Computed values

HSE06 run on cubic perovskite TlNiF3 [Pm-3m], -1% biaxial strain in the (110) plane finished: ρ_calc = 7.701 g/cm3, average nearest-neighbor distance = 2.215 Å, distance from nickel to the closest atom in its first coordination shell = 2.038 Å, largest Ni–ligand distance in the first coordination shell = 2.058 Å, out-of-plane strain normal to (110) = 0.869 %
HSE06+D3(BJ) run on C₂₄H₂₀ClNO₂Te₂ [P1̄, #2] finished: computed minimum direct energy gap = 1.367 eV
MACE-MPA-0 (machine-learned potential) run on NbNi5 [F-43m] finished: lowest optical-branch frequency at the BZ center (negative for an imaginary mode) = 78.29 cm^-1
r²SCAN0 run on AgCu₂AsSe₃S [Cm, #8] finished: computed minimum direct energy gap = 1.359 eV
WC run on Al5InSb2As4 [P3m1] finished: volume per atom = 25.8 Å³/atom
mBJ run on anticotunnite Li₂O, +1.5% [001] uniaxial strain finished: computed minimum direct energy gap = 7.974 eV
GGA-PBEsol run on MgZn₅S₆ [C222, #21] (remark: without LO-TO splitting) finished: highest Γ-point phonon frequency = 378 cm^-1
LAK run on BaRa₂Sc₃Si₃H₃ [R3, #146] finished: electron effective mass = 1.31 m_e